{"formula": "Ge–Si bond cleavage in GeH2(SiH3)-SiH3 (a cluster model of SiGe) by OH⁻ in aqueous solution", "case": "1 extra explicit H2O, 1 M etchant, direct path, no adduct", "xc": "ωB97M-V/SMD//B3LYP-D4", "remark": "this method missed its lab check; with so few waters the barrier may be far off; ωB97M-V's barriers for Ge and SiGe are far above those from measured etch rates", "activation free energy at 25 °C (largest rise from the reactants or any earlier minimum) [kJ mol⁻¹]": 96.7, "log10 of the per-bond transition state theory rate in s⁻¹ at 25 °C in 1 M etchant": -4.2, "log10 k_Eyring (second order, per bond, k in L mol⁻¹ s⁻¹, dilute limit, 25 °C)": -4.2}
{"formula": "the aqueous cleavage of the In-N bond of In(OH)2(H2O)-NHIn(OH)2(H2O) (a cluster model of InN) by HF2⁻", "case": "3 further explicit waters, etchant at 1 mol/L, a path on which the metal first binds the new group", "xc": "ωB97M-V/C-PCM//B3LYP-D4", "remark": "this method missed its lab check; the metal has fewer neighbors than in many solids, so may react far more easily than its film; the metal may hold too few waters; ωB97M-V's barriers on metals are below measured ones; forms with a further bridge, which can be much lower, were left out", "activation free energy at 25 °C (largest rise from the reactants or any earlier minimum) [kJ mol⁻¹]": 58.0, "log10 of the per-bond transition state theory rate in s⁻¹ at 25 °C in 1 M etchant": 2.6}
{"formula": "the aqueous cleavage of the Ge-Si bond of Ge(SiH3)2(OH)-SiH3 (a cluster model of SiGe) by water (helped by H3PO4)", "case": "3 further explicit waters, etchant at 1 mol/L, direct path with no adduct", "xc": "r²SCAN-D4/SMD//B3LYP-D4", "remark": "this method missed its lab check; ωB97M-V's barriers for Ge and SiGe are far above those from measured etch rates", "activation free energy at 25 °C (largest rise from the reactants or any earlier minimum) [kJ mol⁻¹]": 160.1, "log10 of the per-bond transition state theory rate in s⁻¹ at 25 °C in 1 M etchant": -15.3}
{"formula": "aqueous-phase acidic hydrolysis of the silicon–nitrogen bond by H3O⁺ in silicon nitride modeled as the Si(NH2)2(OH)-NHSiH3 cluster", "case": "explicit solvation by 4 further H2O, 1 mol/L etchant, second pathway other than the lowest identified, proceeding associatively", "xc": "LC-ωPBE-D3(BJ)/SMD//B3LYP-D4", "remark": "this method missed its lab check; ωB97M-V's Si-N barriers are far below those from measured etch rates", "activation free energy at 25 °C (largest rise from the reactants or any earlier minimum) [kJ mol⁻¹]": 64.4}
{"formula": "the aqueous cleavage of the Si-O bond of SiF-O at a corner of the cube Si8O12, whose other corners bear H (a cluster model of SiO2) by H3PO4", "case": "3 further explicit waters, etchant at 1 mol/L, associative path", "xc": "r²SCAN-D4/SMD//B3LYP-D4", "remark": "this method missed its lab check", "activation free energy at 25 °C (largest rise from the reactants or any earlier minimum) [kJ mol⁻¹]": 60.3, "log10 of the per-bond transition state theory rate in s⁻¹ at 25 °C in 1 M etchant": 2.2}
{"formula": "aqueous cleavage of the Sn-O bond of Sn(OH)3-OZn(OH)(H2O)2 (a cluster model of an oxide of In, Ga, Zn or Sn, such as IGZO or ITO) by oxalic acid", "case": "pathway other than the lowest located, new ligand first coordinates at the metal center, 3 additional waters treated explicitly, 1 molar etchant", "xc": "PBE0-D3(BJ)/SMD//B3LYP-D4", "remark": "this method missed its lab check; the metal has fewer neighbors than in many solids, so may react far more easily than its film; the metal may hold too few waters; ωB97M-V's barriers on metals are below measured ones; forms with a further bridge, which can be much lower, were left out", "activation free energy at 25 °C (largest rise from the reactants or any earlier minimum) [kJ mol⁻¹]": 40.3}
{"formula": "wet-chemical Ge-Si bond oxidation in SiGe (GeH(SiH3)2-SiH3 cluster) by aqueous H2O2 containing NH3", "case": "microsolvated by 3 additional waters, 1 M etchant with its components preassociated, oxidation via a stepwise route", "xc": "PBE0-D3(BJ)/SMD//B3LYP-D4", "remark": "this method missed its lab check; ωB97M-V's barriers for Ge and SiGe are far above those from measured etch rates", "activation free energy at 25 °C (largest rise from the reactants or any earlier minimum) [kJ mol⁻¹]": 71.6, "log10(k_Eyring/s⁻¹) per bond at 25 °C with 1 mol/L pre-associated etchant": 0.3}
{"formula": "F⁻-induced rupture of the Si–Si bond in the model SiGe cluster Si(OH)3-Si(SiH3)2GeH3 in water", "case": "extra explicit waters: 3, etchant: 1 M, mechanism: associative", "xc": "ωB97M-V/C-PCM//B3LYP-D4", "remark": "this method missed its lab check", "activation free energy at 25 °C (largest rise from the reactants or any earlier minimum) [kJ mol⁻¹]": 42.6, "log10 of the per-bond transition state theory rate in s⁻¹ at 25 °C in 1 M etchant": 5.3}
{"formula": "aqueous cleavage of the Si-H bond of Si(OSiH3)(SiH3)2-H (a cluster model of silicon's native oxide) by HF with H3O⁺", "case": "associative reaction path, 1 M etchant as a preformed complex, 3 added explicit waters", "xc": "ωB97M-V/C-PCM//B3LYP-D4", "remark": "this method missed its lab check", "activation free energy at 25 °C (largest rise from the reactants or any earlier minimum) [kJ mol⁻¹]": 99.0, "log10(k_Eyring/s⁻¹) per bond at 25 °C with 1 mol/L pre-associated etchant": -4.6}
{"formula": "aqueous cleavage of the Ge-O bond of Ge(GeH3)2(OH)-OGeH3 (a cluster model of germanium's native oxide) by H2O2 (keeping its O-O bond)", "case": "extra explicit waters: 3, etchant: 1 M, mechanism: associative", "xc": "ωB97M-V/SMD//B3LYP-D4", "remark": "this method missed its lab check", "activation free energy at 25 °C (largest rise from the reactants or any earlier minimum) [kJ mol⁻¹]": 90.5, "log10 of the per-bond transition state theory rate in s⁻¹ at 25 °C in 1 M etchant": -3.1, "log10 k_Eyring (second order, per bond, k in L mol⁻¹ s⁻¹, dilute limit, 25 °C)": -3.1}
{"formula": "F⁻-induced rupture of the Si–Si bond in the model SiGe cluster Si(OH)3-Si(SiH3)(GeH3)2 in water", "case": "extra explicit waters: 3, etchant: 1 M, mechanism: associative", "xc": "ωB97M-V/C-PCM//B3LYP-D4", "remark": "this method missed its lab check", "activation free energy at 25 °C (largest rise from the reactants or any earlier minimum) [kJ mol⁻¹]": 42.1, "log10 of the per-bond transition state theory rate in s⁻¹ at 25 °C in 1 M etchant": 5.4}
{"formula": "Si–O bond cleavage in Si(OSiH3)2(OH)-OH (a cluster model of SiO2) by H2F3⁻ in aqueous solution", "case": "associative alternative to the lowest reaction path identified, at 1 M etchant with 3 more explicit waters", "xc": "ωB97M-V/SMD//B3LYP-D4", "remark": "this method missed its lab check", "activation free energy at 25 °C (largest rise from the reactants or any earlier minimum) [kJ mol⁻¹]": 47.6}
{"formula": "wet-etch reaction in which aqueous HF2⁻ breaks the Ge-Ge bond of germanium modeled as a Ge(GeH3)(OH)2-GeH3 cluster", "case": "extra explicit waters: 6, etchant: 1 M, mechanism: associative", "xc": "LC-ωPBE-D3(BJ)/SMD//B3LYP-D4", "remark": "this method missed its lab check; ωB97M-V's barriers for Ge and SiGe are far above those from measured etch rates", "activation free energy at 25 °C (largest rise from the reactants or any earlier minimum) [kJ mol⁻¹]": 137.5, "log10 of the per-bond transition state theory rate in s⁻¹ at 25 °C in 1 M etchant": -11.3}
{"formula": "breaking of the Si–O bond of Si(CH3)2–O by the HF2⁻ ion in aqueous solution, in the Si(CH3)2O(SiH2O)2 ring representing a low-k organosilicate", "case": "extra explicit waters: 3, etchant: 1 M, mechanism: associative", "xc": "LC-ωPBE-D3(BJ)/SMD//B3LYP-D4", "remark": "this method missed its lab check", "activation free energy at 25 °C (largest rise from the reactants or any earlier minimum) [kJ mol⁻¹]": 94.0, "log10 of the per-bond transition state theory rate in s⁻¹ at 25 °C in 1 M etchant": -3.7}
{"formula": "the aqueous cleavage of the Si-N bond of Si(OH)2F-NHSiH3 (a cluster model of silicon nitride) by OH⁻ with N(CH3)4⁺", "case": "3 further explicit waters, etchant at 1 mol/L, its parts already together, associative path", "xc": "ωB97M-V/SMD//B3LYP-D4", "remark": "this method missed its lab check; ωB97M-V's Si-N barriers are far below those from measured etch rates", "activation free energy at 25 °C (largest rise from the reactants or any earlier minimum) [kJ mol⁻¹]": 60.6, "log10(k_Eyring/s⁻¹) per bond at 25 °C with 1 mol/L pre-associated etchant": 2.2}
{"formula": "aqueous cleavage of the Si-Sb bond of SiH2(OH)-SbH2 (a cluster model of antimony-doped silicon) by water (helped by H3PO4)", "case": "adduct-free direct pathway, 1 M etchant, 3 added explicit waters", "xc": "PBE0-D3(BJ)/SMD//B3LYP-D4", "remark": "this method missed its lab check", "activation free energy at 25 °C (largest rise from the reactants or any earlier minimum) [kJ mol⁻¹]": 70.1, "log10 of the per-bond transition state theory rate in s⁻¹ at 25 °C in 1 M etchant": 0.5}
{"formula": "aqueous cleavage of the Sn-O bond of Sn(OH)3-OIn(OH)2(H2O) (a cluster model of an oxide of In, Ga, Zn or Sn, such as IGZO or ITO) by F⁻", "case": "1 M etchant, 3 more waters treated explicitly, bond from the metal to the incoming group forms first", "xc": "ωB97M-V/C-PCM//B3LYP-D4", "remark": "this method missed its lab check; the metal has fewer neighbors than in many solids, so may react far more easily than its film; the metal may hold too few waters; ωB97M-V's barriers on metals are below measured ones; forms with a further bridge, which can be much lower, were left out", "activation free energy at 25 °C (largest rise from the reactants or any earlier minimum) [kJ mol⁻¹]": 53.6, "log10 of the per-bond transition state theory rate in s⁻¹ at 25 °C in 1 M etchant": 3.4}
{"formula": "Si–N bond cleavage by F⁻ in the silicon nitride cluster model Si(NH2)3-NH2 in aqueous solution", "case": "extra explicit waters: 6, etchant: 1 M, mechanism: associative", "xc": "ωB97M-V/C-PCM//B3LYP-D4", "remark": "this method missed its lab check; ωB97M-V's Si-N barriers are far below those from measured etch rates", "activation free energy at 25 °C (largest rise from the reactants or any earlier minimum) [kJ mol⁻¹]": 60.2, "log10 of the per-bond transition state theory rate in s⁻¹ at 25 °C in 1 M etchant": 2.2}
{"formula": "Si nitride Si-N bond cleavage by H2PO4⁻ (Si(NHSiH3)(OH)2-NHSiH3 cluster, aqueous phase)", "case": "associative alternative to the lowest reaction path identified, at 1 M etchant with 3 more explicit waters", "xc": "ωB97M-V/C-PCM//B3LYP-D4", "remark": "this method missed its lab check; ωB97M-V's Si-N barriers are far below those from measured etch rates", "activation free energy at 25 °C (largest rise from the reactants or any earlier minimum) [kJ mol⁻¹]": 59.5}
{"formula": "aqueous-phase scission of the tin–oxygen bond in Sn(OH)3-OSn(OH)3 (a molecular model for SnO2) by H3PO4", "case": "1 M etchant, 6 more waters treated explicitly, bond from the metal to the incoming group forms first", "xc": "LC-ωPBE-D3(BJ)/SMD//B3LYP-D4", "remark": "this method missed its lab check; the metal has fewer neighbors than in many solids, so may react far more easily than its film; the metal may hold too few waters; ωB97M-V's barriers on metals are below measured ones; forms with a further bridge, which can be much lower, were left out", "activation free energy at 25 °C (largest rise from the reactants or any earlier minimum) [kJ mol⁻¹]": 70.2, "log10 of the per-bond transition state theory rate in s⁻¹ at 25 °C in 1 M etchant": 0.5}
{"formula": "the aqueous cleavage of the Si-N bond of Si(NH2)(OH)2-NHSiH3 (a cluster model of silicon nitride) by F⁻ with NH4⁺", "case": "3 further explicit waters, etchant at 1 mol/L, its parts already together, an alternative to the lowest path found, associative path", "xc": "LC-ωPBE-D3(BJ)/SMD//B3LYP-D4", "remark": "this method missed its lab check; ωB97M-V's Si-N barriers are far below those from measured etch rates", "activation free energy at 25 °C (largest rise from the reactants or any earlier minimum) [kJ mol⁻¹]": 69.0}
{"formula": "Ge(OH)F2-SiH3 + HO2⁻ reaction in aqueous solution (Ge–Si bond oxidation, SiGe cluster model)", "case": "extra explicit H2O: 3, etchant: 1 mol/L, path: alternative to lowest found, mechanism: multistep oxidation", "xc": "ωB97M-V/SMD//B3LYP-D4", "remark": "this method missed its lab check; rough, as a constrained structure stands in for a saddle; ωB97M-V's barriers for Ge and SiGe are far above those from measured etch rates", "activation free energy at 25 °C (largest rise from the reactants or any earlier minimum) [kJ mol⁻¹]": 90.8}
{"formula": "aqueous cleavage of the Hf-O bond of Hf(OH)3-OAl(OH)2(H2O) (a cluster model of doped or mixed HfO2) by HCl", "case": "3 more waters included explicitly, 1 mol dm⁻³ etchant with its components already associated, proceeds directly with no adduct", "xc": "PBE0-D3(BJ)/SMD//B3LYP-D4", "remark": "this method missed its lab check; the metal has fewer neighbors than in many solids, so may react far more easily than its film; the metal may hold too few waters; ωB97M-V's barriers on metals are below measured ones; forms with a further bridge, which can be much lower, were left out", "activation free energy at 25 °C (largest rise from the reactants or any earlier minimum, on or off the pathway) [kJ mol⁻¹]": 63.1, "log10(k_Eyring/s⁻¹) per bond at 25 °C with 1 mol/L pre-associated etchant": 1.7}
{"formula": "cleavage of the Si–C bond in Si(OH)3-CH3, a molecular model of low-k organosilicate glass, by the HF2⁻ ion in water", "case": "etchant 1 mol dm⁻³, 1 additional explicit solvent water, associative mechanism", "xc": "ωB97M-V/SMD//B3LYP-D4", "remark": "this method missed its lab check; B3LYP-D4 and ωB97M-V disagree, so the saddle may be misplaced; with so few waters the barrier may be far off", "activation free energy at 25 °C (largest rise from the reactants or any earlier minimum) [kJ mol⁻¹]": 147.5, "log10 of the per-bond transition state theory rate in s⁻¹ at 25 °C in 1 M etchant": -13.0, "log10 k_Eyring (second order, per bond, k in L mol⁻¹ s⁻¹, dilute limit, 25 °C)": -13.0}
{"formula": "Si–Si bond cleavage by water in the Si cluster model SiF3-SiH2OH in the aqueous phase", "case": "in neat water with 3 additional explicit waters, associative route", "xc": "ωB97M-V/SMD//B3LYP-D4", "remark": "this method missed its lab check", "activation free energy at 25 °C (largest rise from the reactants or any earlier minimum) [kJ mol⁻¹]": 83.5, "base-10 logarithm of the per-bond Eyring rate (s⁻¹) in neat water at 25 °C": -1.8}
{"formula": "the aqueous cleavage of the Cd-Se bond of Cd(OH)(H2O)2-SeH (a cluster model of CdSe) by H3PO4", "case": "3 further explicit waters, etchant at 1 mol/L, direct path with no adduct", "xc": "r²SCAN-D4/SMD//B3LYP-D4", "remark": "this method missed its lab check; the metal has fewer neighbors than in many solids, so may react far more easily than its film; the metal may hold too few waters; ωB97M-V's barriers on metals are below measured ones", "activation free energy at 25 °C (largest rise from the reactants or any earlier minimum, on or off the pathway) [kJ mol⁻¹]": 48.8, "log10 of the per-bond transition state theory rate in s⁻¹ at 25 °C in 1 M etchant": 4.2}
{"formula": "aqueous-phase oxidation of Ga(OH)2(H2O)-AsH2 (a model cluster for GaAs) with Br2 at the Ga-As bond", "case": "3 extra explicit H2O, [etchant] = 1 M, multistep oxidation pathway", "xc": "PBE0-D3(BJ)/SMD//B3LYP-D4", "remark": "this method missed its lab check; rough, as its top isn't a saddle; the metal has fewer neighbors than in many solids, so may react far more easily than its film; the metal may hold too few waters; ωB97M-V's barriers on metals are below measured ones", "activation free energy at 25 °C (largest rise from the reactants or any earlier minimum) [kJ mol⁻¹]": 23.1, "log10 of the per-bond transition state theory rate in s⁻¹ at 25 °C in 1 M etchant": 8.8}
{"formula": "attack by the O atom of aqueous NH2OH on MoO3 (modeled by the MoO2(OH)-OMoO2OH cluster) with rupture of the Mo–O bond", "case": "pathway other than the lowest located, new ligand first coordinates at the metal center, 3 additional waters treated explicitly, 1 molar etchant", "xc": "LC-ωPBE-D3(BJ)/SMD//B3LYP-D4", "remark": "this method missed its lab check; the metal has fewer neighbors than in many solids, so may react far more easily than its film; the metal may hold too few waters; ωB97M-V's barriers on metals are below measured ones; forms with a further bridge, which can be much lower, were left out", "activation free energy at 25 °C (largest rise from the reactants or any earlier minimum) [kJ mol⁻¹]": 42.1}
{"formula": "hydrolytic Si–N scission mediated by aqueous H3PO4 in a Si(NH2)(OH)2-NHSiH3 cluster representing silicon nitride", "case": "extra explicit waters: 3, etchant: 1 M, mechanism: associative", "xc": "ωB97M-V/SMD//B3LYP-D4", "remark": "this method missed its lab check; another of the molecules may react from a side branch more easily; ωB97M-V's Si-N barriers are far below those from measured etch rates", "activation free energy at 25 °C (largest rise from the reactants or any earlier minimum) [kJ mol⁻¹]": 29.2, "log10 of the per-bond transition state theory rate in s⁻¹ at 25 °C in 1 M etchant": 7.7}
{"formula": "aqueous-phase scission of the silicon–nitrogen bond in SiF3-NHCH3 (a molecular model for SiCN) by H3PO4", "case": "extra explicit waters: 3, etchant: 1 M, mechanism: associative", "xc": "LC-ωPBE-D3(BJ)/SMD//B3LYP-D4", "remark": "this method missed its lab check; ωB97M-V's Si-N barriers are far below those from measured etch rates", "activation free energy at 25 °C (largest rise from the reactants or any earlier minimum) [kJ mol⁻¹]": 68.7, "log10 of the per-bond transition state theory rate in s⁻¹ at 25 °C in 1 M etchant": 0.8}
{"formula": "the aqueous cleavage of the Si-Ge bond of Si(GeH3)(OH)F-GeH3 (a cluster model of SiGe) by HF2⁻", "case": "3 further explicit waters, etchant at 1 mol/L, associative path", "xc": "ωB97M-V/C-PCM//B3LYP-D4", "remark": "this method missed its lab check; the vibrations don't confirm a saddle; ωB97M-V's barriers for Ge and SiGe are far above those from measured etch rates", "activation free energy at 25 °C (largest rise from the reactants or any earlier minimum) [kJ mol⁻¹]": 36.1, "log10 of the per-bond transition state theory rate in s⁻¹ at 25 °C in 1 M etchant": 6.5}
{"formula": "aqueous-phase scission of the tin–oxygen bond in Sn(OH)3-OSn(OH)3 (a molecular model for SnO2) by HF", "case": "pathway other than the lowest located, new ligand first coordinates at the metal center, 6 additional waters treated explicitly, 1 molar etchant", "xc": "ωB97M-V/SMD//B3LYP-D4", "remark": "this method missed its lab check; the metal has fewer neighbors than in many solids, so may react far more easily than its film; the metal may hold too few waters; ωB97M-V's barriers on metals are below measured ones; forms with a further bridge, which can be much lower, were left out", "activation free energy at 25 °C (largest rise from the reactants or any earlier minimum) [kJ mol⁻¹]": 58.2}